| Compound | Symmetry | Method | Remark | Result | measured |
|---|---|---|---|---|---|
| intermetallic Sr2CaPt7Al2 | No. 166 | PET-OMAD-S (machine-learned potential) | - | elastic modulus C44 48.83 GPa; Hill-averaged Poisson ratio 0.313 | - |
| P3Sb | No. 146 | r²SCAN | - | elastic modulus C44 34.23 GPa; Hill-averaged Poisson ratio 0.285; polycrystalline longitudinal sound velocity 3.968 km/s; v_t (polycrystal) 2.175 km/s; elastic Debye temperature θ_D 253.4 K | - |
| intermetallic PtPd2Ni4 | No. 160 | EAM (force field) | - | elastic modulus C44 48.46 GPa; Hill-averaged Poisson ratio 0.351; polycrystalline longitudinal sound velocity 4.419 km/s; v_t (polycrystal) 2.119 km/s; elastic Debye temperature θ_D 303.9 K | - |
| intermetallic Mn3Co5Ni2 | No. 123 | GGA-PBEsol | not the ground state | elastic modulus C44 185.2 GPa; maximum spin magnetic moment on a single atom 1.647 Bohr magnetons; Hill-averaged Poisson ratio 0.268 | - |
| ordered GaP0.2As0.4Sb0.4 | No. 119 | GGA-PBEsol | - | elastic modulus C44 46.96 GPa; Hill-averaged Poisson ratio 0.249; Vickers hardness (empirical model) 5.722 GPa; polycrystalline longitudinal sound velocity 4.638 km/s; v_t (polycrystal) 2.681 km/s; elastic Debye temperature θ_D 305.7 K | - |
| ordered Sc0.125In0.375Al0.5N | No. 156 | MACE-MPA-0 (machine-learned potential) | - | elastic modulus C44 53.20 GPa; Hill-averaged Poisson ratio 0.313 | - |
| ordered Cd0.25Hg0.5Zn0.25S | No. 156 | Stillinger-Weber (force field) | - | elastic modulus C44 25.72 GPa; Hill-averaged Poisson ratio 0.322; polycrystalline longitudinal sound velocity 4.314 km/s; v_t (polycrystal) 2.211 km/s; elastic Debye temperature θ_D 257.1 K | - |
| AlO6Sb2Sc | No. 160 | r²SCAN | - | elastic modulus C44 27.84 GPa; alloy formation enthalpy from the R3m parent compounds SbAlO3 and SbScO3 14.85 meV per atom; Hill-averaged Poisson ratio 0.308; polycrystalline longitudinal sound velocity 5.538 km/s; v_t (polycrystal) 2.917 km/s; elastic Debye temperature θ_D 412.7 K | - |
| Rb3K2CuAs2 (rubidium potassium copper arsenide) | No. 166 | HSE | - | elastic modulus C44 4.58 GPa; Hill-averaged Poisson ratio 0.296; polycrystalline longitudinal sound velocity 2.925 km/s; v_t (polycrystal) 1.575 km/s; elastic Debye temperature θ_D 162.5 K | - |
| Mg2O4Si | No. 164 | HSE | - | elastic modulus C44 81.77 GPa; Hill-averaged Poisson ratio 0.260; polycrystalline longitudinal sound velocity 8.246 km/s; v_t (polycrystal) 4.694 km/s; elastic Debye temperature θ_D 710.6 K | Mg2O4Si (Pnma): Debye temperature = 763 K (300 K, from elastic constants); Mg2O4Si (forsterite, Pnma): Poisson's ratio = 0.242; Mg2O4Si (olivine structure, Pnma): longitudinal speed of sound = 8.5 km/s (polycrystal, bulk density 3.182 g/cm3); Mg2O4Si (olivine, Pnma): transverse speed of sound = 5.015 km/s (single crystal, 298 K, Hill average from single-crystal elastic constants, ultrasonic pulse) |
| Sc4AlN3 (scandium aluminum nitride) | No. 194 | MACE-MPA-0 (machine-learned potential) | - | elastic modulus C44 80.66 GPa; Hill-averaged Poisson ratio 0.181 | - |
| intermetallic Sc3Ru2Ir | No. 123 | PET-OMAD-S (machine-learned potential) | - | elastic modulus C44 50.96 GPa; Hill-averaged Poisson ratio 0.320; polycrystalline longitudinal sound velocity 4.993 km/s; v_t (polycrystal) 2.571 km/s; elastic Debye temperature θ_D 340.7 K | - |
| intermetallic Ni4Cu3Al | No. 139 | EAM (force field) | doubtful: it relaxed to a cell whose proportions differ from the given one's by over 8% | elastic modulus C44 76.28 GPa; Hill-averaged Poisson ratio 0.294; polycrystalline longitudinal sound velocity 4.746 km/s; v_t (polycrystal) 2.561 km/s; elastic Debye temperature θ_D 374.1 K | - |
| BaNiSnGe2 (barium nickel tin germanide) | No. 107 | SevenNet-0 (machine-learned potential) | - | elastic modulus C44 16.97 GPa; Hill-averaged Poisson ratio 0.369; polycrystalline longitudinal sound velocity 3.508 km/s; v_t (polycrystal) 1.597 km/s; elastic Debye temperature θ_D 189.8 K | - |
| intermetallic Mn2Fe5Co | No. 156 | MACE-MPA-0 (machine-learned potential) | - | elastic modulus C44 59.55 GPa; Hill-averaged Poisson ratio 0.299; polycrystalline longitudinal sound velocity 5.781 km/s; v_t (polycrystal) 3.093 km/s; elastic Debye temperature θ_D 470.2 K | - |
| Ta2Mn3Ni | P63/mmc | MACE-MPA-0 (machine-learned potential) | - | elastic modulus C44 68.43 GPa; highest phonon frequency at q = 0 for the cell used in the calculation 299.9 1/cm; Hill-averaged Poisson ratio 0.346; polycrystalline longitudinal sound velocity 5.066 km/s; v_t (polycrystal) 2.459 km/s; elastic Debye temperature θ_D 349.9 K | - |